* Br6 Ca1 Cu1 Rb2 (P4/mmm, No. 123): r2SCAN+rVV10 minimum Cu–Br interatomic distance 2.39 Å, minimum Ca–Br interatomic distance 2.74 Å, minimum Rb–Br interatomic distance 3.64 Å
* C18H12O14Yb2 (P-1, No. 2): r2SCAN+rVV10 minimum H–O interatomic distance 0.98 Å, minimum H–C interatomic distance 1.08 Å, minimum C–O interatomic distance 1.25 Å, shortest C–C bond length 1.38 Å, minimum Yb–O interatomic distance 2.20 Å
* CsNaSeO4 (P63): r²SCAN minimum Se–O interatomic distance 1.65 Å, minimum Na–O interatomic distance 2.23 Å, minimum Cs–O interatomic distance 3.18 Å
* Sr6PtAu3 (P21/c): r²SCAN minimum Sr–Pt interatomic distance 2.94 Å, minimum Sr–Au interatomic distance 3.06 Å
* C36H26Br2N2O8 (P-1, No. 2): r2SCAN+rVV10 minimum H–N interatomic distance 1.06 Å, minimum H–O interatomic distance 1.07 Å, minimum C–H interatomic distance 1.08 Å, minimum C–O interatomic distance 1.23 Å, shortest C–C bond length 1.35 Å, minimum C–Br interatomic distance 1.90 Å
* C10H8ClN3O4 (P2_1, No. 4): r2SCAN+rVV10 minimum H–N interatomic distance 1.06 Å, minimum C–H interatomic distance 1.07 Å, minimum O–N interatomic distance 1.22 Å, minimum C–O interatomic distance 1.25 Å, shortest C–C bond length 1.36 Å, minimum C–Cl interatomic distance 1.73 Å
* Y4PdTe2Se (P2/m): r2SCAN+rVV10 minimum Y–Pd interatomic distance 2.80 Å, minimum Y–Se interatomic distance 2.89 Å, minimum Y–Te interatomic distance 3.07 Å
* U3Hf2ZrN6 (C2/m): r²SCAN minimum Hf–N interatomic distance 2.25 Å, minimum Zr–N interatomic distance 2.28 Å, minimum U–N interatomic distance 2.46 Å
* Cl8 Cs1 Rb2 Tc1 (P2/m, No. 10): r2SCAN+rVV10 minimum Tc–Cl interatomic distance 2.36 Å, shortest Cl–Cl bond length 2.66 Å, minimum Rb–Cl interatomic distance 3.17 Å, minimum Cs–Cl interatomic distance 3.68 Å
* Ni1 Y2 Zn16 (R3m, No. 160): r²SCAN shortest Zn–Zn bond length 2.51 Å, minimum Ni–Zn interatomic distance 2.52 Å, minimum Y–Ni interatomic distance 3.02 Å, minimum Y–Zn interatomic distance 3.11 Å
* K2 Ni1 S2 (Immm, No. 71): r²SCAN minimum Ni–S interatomic distance 2.24 Å, minimum K–S interatomic distance 3.23 Å
* Ir2 Se2 Y7 (Imm2, No. 44): r²SCAN minimum Y–Ir interatomic distance 2.82 Å, minimum Y–Se interatomic distance 2.98 Å
* Ba2 In1 Te5 Ti1 (Cmc2_1, No. 36): r2SCAN+rVV10 minimum In–Te interatomic distance 2.72 Å, minimum Ti–Te interatomic distance 2.73 Å, minimum Ba–Te interatomic distance 3.43 Å
* Ge1 Ir3 Y2 (R-3m, No. 166): r²SCAN minimum Ir–Ge interatomic distance 2.56 Å, minimum Y–Ir interatomic distance 2.96 Å
* Ce1 P2 S7 Tl1 (P2_1/c, No. 14): r2SCAN+rVV10 minimum P–S interatomic distance 2.00 Å, minimum Ce–S interatomic distance 2.91 Å, minimum Tl–S interatomic distance 3.21 Å
* Ca1 Ga1 Pd1 Zn2 (Imm2, No. 44): r²SCAN minimum Zn–Ga interatomic distance 2.48 Å, minimum Pd–Ga interatomic distance 2.50 Å, shortest Zn–Zn bond length 2.51 Å, minimum Ca–Ga interatomic distance 3.27 Å
* La2 Rh2 Sn1 (Immm, No. 71): r²SCAN minimum Rh–Sn interatomic distance 2.77 Å, minimum La–Rh interatomic distance 3.01 Å
* Ge1 N1 Zr3 (Cmcm, No. 63): r²SCAN minimum Zr–N interatomic distance 2.26 Å, minimum Zr–Ge interatomic distance 2.74 Å
* NaLiOsBr6 (P-31c): r2SCAN+rVV10 minimum Os–Br interatomic distance 2.49 Å, minimum Li–Br interatomic distance 2.67 Å, minimum Na–Br interatomic distance 2.92 Å
* Zr3NiPt2Zn3 (P-62m): r²SCAN minimum Ni–Zn interatomic distance 2.48 Å, minimum Pt–Zn interatomic distance 2.70 Å, minimum Zr–Pt interatomic distance 2.78 Å
* manganese(III) hydrogen pyrophosphate (MnHP2O7) (P2_1/c, No. 14): r2SCAN+U minimum H–O interatomic distance 1.01 Å, minimum P–O interatomic distance 1.51 Å, minimum Mn–O interatomic distance 1.89 Å
* Y3Fe4CmO12 (Pm, No. 6): r2SCAN+U minimum Fe–O interatomic distance 2.00 Å, minimum Y–O interatomic distance 2.24 Å, closest curium–oxygen separation 2.31 Å
* Rb2 Tb1 Te4 Tm1 (P2/m, No. 10): r2SCAN+rVV10 minimum Tm–Te interatomic distance 3.06 Å, minimum Tb–Te interatomic distance 3.10 Å, minimum Rb–Te interatomic distance 3.59 Å
* Al1 C1 Co2 Ru1 (P4/mmm, No. 123): r²SCAN minimum Co–C interatomic distance 1.87 Å, minimum Ru–C interatomic distance 1.99 Å, minimum Ru–Al interatomic distance 2.64 Å